Calculated properties

[r2SCAN meta-GGA] YbAuSb [P6_3mc] (remark: doubtful: the average over energy may be far from the value at the Fermi level itself, and can even change the other way): density of states within about 0.2 eV of the Fermi energy = 0.218 states/eV per atom
[rMS-RPBEl] RuNi2Al3 [P4/mmm], (101) facet, 5.6 Å film: density of states within about 0.2 eV of the Fermi energy = 0.646 states/eV per atom
[DFT (PBEsol)] FePd4 [I4/m], (110) surface, 8.6 Å film: density of states within about 0.2 eV of the Fermi energy = 0.924 states/eV per atom, spin polarization near EF = -48.58 %, highest spin magnetic moment among all atomic sites = 3.279 μ_B
[DFT (PBEsol)] AmOCl [P4/nmm], (100) facet, 5.9 Å film (remark: doubtful): density of states within about 0.2 eV of the Fermi energy = 1.385 states/eV per atom, spin polarization near EF = 100 %
[DFT-LDA] V3Rh2Pt [P4/mmm], (110) facet, 7.6 Å film: density of states within about 0.2 eV of the Fermi energy = 1.361 states/eV per atom
[GAM] Cu5Zn2Al, (100) surface slab, about 7 Å thick ({110} on the underlying tetragonal axes) (remark: doubtful): density of states within about 0.2 eV of the Fermi energy = 0.387 states/eV per atom
[r2SCAN meta-GGA] Ti2PS2 [R-3m]: density of states within about 0.2 eV of the Fermi energy = 0.467 states/eV per atom
[r2SCAN+D3(BJ)] Ta2AgF12 [P-1], sheet, 1 layer: density of states within about 0.2 eV of the Fermi energy = 0.375 states/eV per atom
[r2SCAN meta-GGA] Pd2Zn5 [P4/mbm], (100) facet, 13.1 Å film: density of states within about 0.2 eV of the Fermi energy = 0.354 states/eV per atom
[optB88-vdW] Pd2Au2Cu [C2/m], (110) facet, 10.6 Å film: density of states within about 0.2 eV of the Fermi energy = 0.591 states/eV per atom
[PBEsol+D3] Ag3Sn, (0001) surface slab, about 7 Å thick, with Bi for the outermost Sn (remark: doubtful): density of states within about 0.2 eV of the Fermi energy = 0.321 states/eV per atom
[DFT-LDA] Ti2MoGe2 [P4/mbm]: density of states within about 0.2 eV of the Fermi energy = 0.409 states/eV per atom